## otherwise clean Si(001)-2×1 under −3.0% in-plane strain, reaction SiH3* → SiH2* + H* (decomposition of an adsorbed fragment; the group's H moves to a surface Si atom that is three or more bonds from its site, and its Si atom bonds to a surface Si atom that is two bonds from its site) at the two atoms of one dimer (Si-SiH3 and Si-H), 2.22 nm² slab cell
rev-vdW-DF2//r²SCAN+rVV10 results
remark: r2SCAN+rVV10 missed its lab check on barriers; a state with two lone dangling bonds may have a lower, spin-polarized form
E_act: 1.07 eV
reverse reaction barrier: 1.37 eV

## NiAl (Pm-3m), step along [011] on the Al-ended (100) surface, unreconstructed, one layer high, from the vicinal (6 -1 1) surface with terraces 12.2 Å wide, third lowest-energy edge termination in PBEsol at midway chemical potentials, whose least coordinated atom is Al with 4 neighbours, with 1 more Al atom per period than the crystal and its terraces would have
RPBE on rescaled PBEsol geometries results
remark: the same calculation in r2SCAN+rVV10 missed its lab check
formation energy per step period at the center of the chemical potential range bounded by the pure elements: 1150 meV
step line energy at the midpoint of the chemical potential range bounded by the pure elements: 278.9 meV/Å
ledge energy per edge period in equilibrium with a pure nickel reservoir: 1794 meV
ledge energy per edge period in equilibrium with a pure aluminum reservoir: 506 meV

## MoO2Cl2* on C2H5-precovered Mo(110), 3.6 C2H5 nm⁻², simulation cell of 1.12 nm² in the surface plane
optB88-vdW//rev-vdW-DF2 results
remark: the same calculation in rev-vdW-DF2 missed its lab check on clean surfaces; it may split as it lands
surface binding energy of the adsorbate, Eb (negative if bound): -4.60 eV
adsorption energy difference from the bare surface (positive if weaker): 0.34 eV

## gaseous Ti(NH3), name: amminetitanium
ωB97M-V//ωB97X-D3(BJ) results
multiplicity of the most stable spin state: 3

## a-SiO2 with an OH site density of 4.1 sites/nm², reaction O-H* + Hf(OtBu)4 → O-Hf(OtBu)3* + tBuOH (Hf(OtBu)4 = tetrakis(tert-butoxo)hafnium) at a full inhibitor layer of bis(dimethylamino)dimethylsilane (bound by SiMe2(NMe2)2 + H* → SiC4H12N* + C2H7N; 2.1 per nm²), at a gas pressure of 10 Pa, in a 1.45 nm² simulation cell
transition-state theory on HSE06-D3(BJ)//r²SCAN+rVV10 results
remark: not checked against measurements; crowded by its periodic images; one patch of a glass that a learned potential made; the slab has a lower form; with estimated vibrations
log10 of net reaction events per site per second at 150 °C, disregarding competing reactions: -17.1
log10 of net reaction events per site per second at 250 °C, disregarding competing reactions: -15.0
log10 of net reaction events per site per second at 350 °C, disregarding competing reactions: -13.6

## hydrolytic cleavage of the silicon–oxygen bond of the SiO2 model compound Si(OH)3-OSiH3 facilitated by aqueous H3PO4, 3 additional explicit water molecules, 1 M etchant, associative mechanism
ωB97M-V/SMD//B3LYP-D4 results
remark: this method missed its lab check
ΔEel(separated reactants → reactant complex): -46.4 kJ/mol
electronic energy of the first transition state (Si-O bond formation) relative to the separated reactants: -11.5 kJ/mol
electronic energy of INT1 (adduct) relative to the isolated reactants: -14.5 kJ/mol
Eel(TS2, H transfer) − Eel(separated reactants): 3.6 kJ/mol
electronic energy of the addition intermediate Int2 relative to the separated-reactant asymptote: 0.7 kJ/mol
electronic energy of the third transition state (hydrogen transfer) with respect to the separated reactants: 8.9 kJ/mol

## adsorption of O3 on bare hexagonal La2O3(0001), molecular adsorbate, areal density 0.83 nm⁻²
r²SCAN+rVV10 results
net QTAIM charge of the adsorbate: -0.84 e
vacuum level shift ΔE_vac due to adsorption: 0.31 eV
absolute net spin population of the adsorbate from Hirshfeld analysis: 0.90 Bohr magnetons

## wurtzite GaN co-doped with Be (16.7% of cation sites) and Sn (16.7% of cation sites), zero pressure, one Ga32Be8Sn8N48 SQS, single-domain state
r²SCAN+rVV10 results
remark: this method missed its lab check
piezoelectric strain constant d33: 3.3 pm/V
piezoelectric strain constant d31: -1.6 pm/V
piezoelectric strain constant d15: -3.1 pm/V
d33,f piezo coefficient of a clamped thin film (c-axis direction): 2.46 pm/V

## third transition state in the aqueous cleavage of the Ga-O bond of Ga(OH)2(H2O)-OZn(OH)(H2O)2 (a cluster model of an oxide of In, Ga, Zn or Sn, such as IGZO or ITO) by oxalic acid, 3 further explicit waters, etchant at 1 mol/L, a path on which the metal first binds the new group; at this point: H transfer
ωB97M-V/SMD//B3LYP-D4 results
WBI of the Ga–O bond to the leaving group: 0.34
IAO atomic charge at the Ga centre: 1.34 e
IAO atomic charge on the departing O atom: -0.79 e

## F at the Cu Σ3 (112)[1-10] symmetric tilt GB (fcc), 0.63 nm² per solute atom
DFT (r2SCAN) results
remark: this method missed its lab check
E_seg at the most favorable segregation site, relative to a substitutional site in bulk Cu (negative if bound): -0.47 eV

## amorphous InGaZnO4, O atom (of a hydroxyl; neighbours Ga at 1.89 Å (which has 5 O), In at 2.08 Å (5 O); H at 1.013 Å; 1.01 Å from the defect) at interstitial H (charge +1; as a hydroxyl; nearest metals Ga at 2.5 Å, In at 2.6 Å, In at 2.7 Å, In at 2.9 Å and Ga at 2.9 Å)
LAK with a full core hole on r²SCAN geometries results
remark: such values missed their lab check; a learned potential made the glass; includes a lasting rearrangement of the glass
shift in the O K-edge absorption threshold with respect to the same atom without the defect: 1.57 eV
O K-edge absorption centroid shift relative to the same atom without the defect: 1.26 eV

## tetragonal Ta3Be2 (#127), single-crystalline, (111) top surface, in-plane current with I ⟂ [10-1], specularity parameter p = 0 at all surfaces
r²SCAN + a Boltzmann size-effect model results
remark: not checked against measurements; its bulk resistivity comes from a calculation that missed its lab check; the phonons aren't converged
electrical resistivity as a 5 nm thin film at 295 K: 47.7 μΩ cm
electrical resistivity as a 10 nm thin film at 295 K: 41.6 μΩ cm
electrical resistivity as a 20 nm thin film at 295 K: 38.7 μΩ cm

## Zr(OH)2F–OZr(OH)3 + H2O (aqueous Zr–O cleavage, ZrO2 cluster model), 3 extra explicit H2O, pure water, hydrolysis reaction
PBE0-D3(BJ)/SMD//B3LYP-D4 results
remark: this method missed its lab check; the metal has fewer neighbors than in many solids, so may react far more easily than its film; the metal may hold too few waters; ωB97M-V's barriers on metals are below measured ones; forms with a further bridge, which can be much lower, were left out
ΔG‡(25 °C, largest rise from reactants or any earlier minimum): 45.9 kJ/mol
decadic logarithm of the Eyring–Polanyi rate per bond in s⁻¹ at 25 °C in neat water: 4.8

## monoclinic hafnium oxide (#14), Hf-site Nb next to a missing O atom (NbHf–VO), oxygen site having 4 hafnium neighbours, mean distance 2.20 Å, excess of spin-up over spin-down worth 0 μB at charge +1 and 1 μB at charge 0
DD-r²SCAN results
remark: such barriers missed their lab check, and real ones can be far lower
height of the crossing point above the initial-state minimum in the configuration coordinate diagram, electron capture at q = +1: 0.67 eV
ΔEb for e⁻ capture (Marcus), initial charge state +1: 0.61 eV

## parallel MoSe2 bilayer whose stacking order changes from AbA BcB to AbA CaC as one layer slides over the other, biaxial strain of +4%, stacking sequence read from the bottom up, capital letters denote anions
HSE06-D3(BJ) on r²SCAN+rVV10 geometries results
remark: not checked against measurements
change in the electrostatic potential offset (upper vacuum plateau minus lower): 122.0 mV
switchable P_2D (half the absolute change in vertical dipole per area): 0.540 pC/m

## reaction Mo(N(CH3)2)3(NH)* → Mo(HN(CH3)2)(N(CH3)2)2N* on Mo/N-terminated β-Mo2N(001)
RPBE//rev-vdW-DF2 results
barrier height from the adsorbed reactant to the transition state: 1.33 eV